DFT results

Crystal  Space group  Case  Functional  Remark  Result
cubic indium(III) phosphide  F-43m, no. 216  Sn_In–C_P complex, charge 0, C3v symmetry, local vibrational mode: the 2nd highest of 2, 2-fold degenerate  PBEsol at r2SCAN's lattice  -  harmonic frequency calculated in the 64-atom host supercell with one k-point 491 cm^-1
the reaction HI* → H* + I* on Al-terminated θ-CuAl2(001) precovered with 6.8 I per nm²  -  1.46 nm² cell  r2SCAN+rVV10//rev-vdW-DF2  not checked against measurements; the surface itself rearranges  ΔrE for separately adsorbed species -0.35 eV
alpha-Al2O3  R-3c  N on O's site next to Zn on Al's site, in its lowest form at each charge  r²SCAN  the supercell may bias an open shell's anisotropy; not checked against measurements  lowest principal value of the force dipole tensor at defect charge q = 0 (positive when it dilates the crystal) 8.0 eV; intermediate eigenvalue of the elastic dipole tensor in charge state 0 (positive for lattice expansion) 8.7 eV; largest eigenvalue of the defect force-dipole tensor at charge 0 (positive when the defect expands the lattice) 16.8 eV
bare MgO(100)  -  C atom (bonded to 3 H and C; one of 4 alike) of intact adsorbed Hf(NEtMe)4, coverage 0.71 per nm²  r2SCAN ΔSCF on r2SCAN+rVV10 geometries  its lab check passed, but had no case like this  binding energy Eb of the carbon 1s level with respect to the vacuum level of the surface without adsorbates (calibrated to one measured line) 289.27 eV
the gas-phase ion-pair formation e⁻ + NbF4(OtBu) → NbF3(OtBu)⁺ + F⁻ + e⁻  -  -  ωB97M-V//ωB97X-D3(BJ)  not checked against measurements  thermodynamic threshold energy at 0 K 8.82 eV
AlGa3P4  P-43m, no. 215  Cr_Al center, an ordered alloy  r²SCAN  -  QTAIM charge of the Cr atom with the defect in the +1 charge state 1.13 e; QTAIM charge of the Cr atom with the defect in the 0 charge state 1.12 e; QTAIM charge of the Cr atom with the defect in the -1 charge state 1.02 e; QTAIM charge of the Cr atom with the defect in the -2 charge state 0.85 e
amorphous InGaZnO_x (In/Ga/Zn molar ratio 3/2/1)  -  O atom (neighbours Ga at 1.93 Å (which has 4 O), Ga at 2.00 Å (5 O), In at 2.17 Å (5 O), In at 2.46 Å (5 O)), defect-free, quenched sample 8, 1 eV broadening, energy scale calibrated to ZnO's measured peak  r2SCAN with a full core hole  not checked against measurements; a learned potential made the glass  oxygen K-edge photoabsorption cross section at peak 1 of 3 1.52 Mb; peak absorption cross section at the oxygen K edge (2nd peak out of 3) 0.93 Mb; photoabsorption cross-section σ at the 3rd of 3 O K-edge peaks 0.39 Mb
θ-TaN  P-6m2  W migration by the vacancy mechanism, path: the lowest for long-range travel along one line, on Ta's site, paired with a vacancy of Ta  r²SCAN  not checked against measurements  migration barrier 3.86 eV